Simulation summary

CuCo3LuC (P6/mmm) by DFT-r2SCAN → formation energy -0.1 eV/atom
Pd4MoW (P4/mmm), +4.5% shear strain between [001] and [110] by r²SCAN+rVV10 → R at 589 nm 62.52 %, n at 589 nm 2.401, imaginary part of the refractive index at 589 nm 3.749, n at 193 nm 1.086, imaginary part of the refractive index at 193 nm 2.415
TiHfS4 (P-3m1) by r²SCAN+D3(BJ) → electron effective mass 1.10 m_e
Sn2AgSb (R-3m), -1.5% biaxial strain in the (0001) plane, other dimensions held by MACE-MPA-0 (machine-learned potential) → ΔE vs. the undeformed cell 3.295 meV per atom, average in-plane normal stress (+ tensile, − compressive) -1.363 GPa
ScAuTe2 (R-3m) by DFT-HSE06 (remark: doubtful: it includes the strain energy of another functional's geometry) → formation energy -0.7 eV/atom
CaTiCl5 (C2/c) by PBEsol+DMFT → maximum long-time d-shell magnetic moment in the paramagnetic phase 1.000 μB, max. d-shell μ_inst 1.394 μB
VSrF6 (Fm-3m) by DFT-r2SCAN → formation energy -3.5 eV/atom
SnTa2S4Se2 (P3m1) by LDA (VWN) → N(E) within ~0.2 eV of E_F 0.713 states/eV per atom
FrCrS2 (R-3m), spins up-up-down-down by DFT-PBEsol → avg. NN distance r_NN 2.682 Å
brownmillerite In2Sr2O5, -1% uniaxial strain along [010] by DFT-r2SCAN → electron effective mass 0.32 m_e
Al3W4 (I4/mmm) by PET-OMAD-S (machine-learned potential) (remark: without LO-TO splitting) → highest optical phonon frequency at Γ 364 cm^-1
Al5Ru2Ni2Si3 (Fmm2) by PET-OMat-S (machine-learned potential) (remark: without LO-TO splitting) → highest optical phonon frequency at Γ 382 cm^-1
Al2Cu3CoHf2 (P3m1) by GAM → mean atomic volume 15 Å³ per atom
Fe2Ta2LaSr3O12 (P1), spins ferromagnetic by BEEF-vdW → N(E) within ~0.4 eV of E_F 0.267 states/eV per atom, spin polarisation near the Fermi level -99.80 %, largest atomic spin magnetic moment 3.822 μB
InAlAsSb (P4/mmm) by DFT-HSE06 → N(E) within ~0.2 eV of E_F 0.462 states/eV per atom, average Fermi velocity 8.290 10⁵ m/s
HgCd2Se3 (I4/mmm) by DFT-r2SCAN → calculated bandgap energy 0.0 eV